DFT results

Q: What does transition-state theory on ωB97M-V//r2SCAN+rVV10 give for the reaction Mo(CO)6 → Mo(CO)5* + CO at a full inhibitor layer of acetic acid (bound by AcOH + OH* → C2H3O2* + H2O; 3.4 per nm²), less one molecule per cell, on amorphous SiO₂ film surface with an areal OH density of 4.1/nm² (1.45 nm² cell, gas at 10 Pa) (remark: not checked against measurements; one patch of a glass that a learned potential made; the slab has a lower form; with estimated vibrations)?
A: The log10 of the net rate per site in s⁻¹, ignoring competing reactions (150 °C) is -7.1, the log10 of the net rate per site in s⁻¹, ignoring competing reactions (250 °C) is -5.6 and the log10 of the net rate per site in s⁻¹, ignoring competing reactions (350 °C) is -4.6.

Q: What does transition-state theory on r2SCAN+rVV10 give for the reaction Ru(chd)(CO)3 → Ru(chd)(CO)2* + CO (Ru(chd)(CO)3 = tricarbonyl(1,3-cyclohexadiene)ruthenium) at a full inhibitor layer of acetylacetone (enol) (bound by Hacac + NH2* → C5H7O2* + NH3; 3.4 per nm²) on amorphous Si₃N₄ with 4.3×10¹⁴ cm⁻² NH₂ and 4.3×10¹⁴ cm⁻² NH (1.16 nm² cell, gas at 10 Pa) (remark: not checked against measurements; from a constrained structure, not a true saddle; its edge-sharing tetrahedra may be unusually reactive; one patch of a glass that a learned potential made; the final products' energy is unknown; the slab has a lower form; with estimated vibrations)?
A: The log10 of the net rate per site in s⁻¹, ignoring competing reactions (150 °C) is -61.1, the log10 of the net rate per site in s⁻¹, ignoring competing reactions (250 °C) is -49.6 and the log10 of the net rate per site in s⁻¹, ignoring competing reactions (350 °C) is -41.7.

Task: estimate the transition-state theory on rev-vdW-DF2//r2SCAN+rVV10 result for the reaction Ru(EtCp)(NC4H4) → Ru(EtCp)* + NC4H4* (Ru(EtCp)(NC4H4) = (ethylcyclopentadienyl)(pyrrolyl)ruthenium) at a full inhibitor layer of acetic acid (bound by AcOH → C2H3O2* + ½ H2; 7.6 per nm²), less one molecule per cell, on bare (0001) face of ruthenium (1.57 nm² cell, gas at 10 Pa) (remark: not checked against measurements; a surface atom is drawn up, over an unknown barrier; an inhibitor lifts off the surface, over an unknown barrier; from a constrained structure, not a true saddle; includes a rearrangement of the surface; the final products' energy is unknown; the inhibitors move aside, over an unknown barrier; with estimated vibrations).
Answer: log10 of the net rate per site in s⁻¹, ignoring competing reactions (150 °C) -81.3, log10 of the net rate per site in s⁻¹, ignoring competing reactions (250 °C) -66.0 and log10 of the net rate per site in s⁻¹, ignoring competing reactions (350 °C) -55.6

Task: estimate the transition-state theory on rev-vdW-DF2//r2SCAN+rVV10 result for the reaction O-H* + HfCl4 → O-HfCl3* + HCl at a full inhibitor layer of iodoethane (bound by EtI → C2H5* + I*; 1.7 per nm²), less one molecule per cell, on amorphous HfO₂ film surface with an areal OH density of 6.7/nm² (1.19 nm² cell, gas at 10 Pa) (remark: not checked against measurements; one patch of a glass that a learned potential made; with estimated vibrations).
Answer: log10 of the net rate per site in s⁻¹, ignoring competing reactions (150 °C) -3.4, log10 of the net rate per site in s⁻¹, ignoring competing reactions (250 °C) -0.2 and log10 of the net rate per site in s⁻¹, ignoring competing reactions (350 °C) 1.9